LiSr2Pt2Al in No. 72 | r2SCAN meta-GGA | maximum ρλ over the transport axes: 59.9 ×10⁻¹⁶ Ω m²
FeCo14Zn in Amm2 | r2SCAN meta-GGA | maximum ρλ over the transport axes: 11.9 ×10⁻¹⁶ Ω m² | transport spin polarization: 81 %
V4Ru5Cu in No. 123 | r2SCAN meta-GGA | maximum ρλ over the transport axes: 45.8 ×10⁻¹⁶ Ω m² | transport spin polarization: 5 %
Sc4MgGa3 in No. 166 | r2SCAN meta-GGA | maximum ρλ over the transport axes: 24.5 ×10⁻¹⁶ Ω m²
MnNb4S8 in P63/mmc | r2SCAN meta-GGA | maximum ρλ over the transport axes: 84.4 ×10⁻¹⁶ Ω m² | transport spin polarization: -15 %
Sc5Si2S2 in Cmce | r2SCAN meta-GGA | maximum ρλ over the transport axes: 29.4 ×10⁻¹⁶ Ω m² | transport spin polarization: 11 %
Y2V4Ga3C3 in C2/c | r2SCAN meta-GGA | maximum ρλ over the transport axes: 34.0 ×10⁻¹⁶ Ω m² | transport spin polarization: 2 %
ScPd2Si2 in No. 129 | r2SCAN meta-GGA | maximum ρλ over the transport axes: 15.2 ×10⁻¹⁶ Ω m²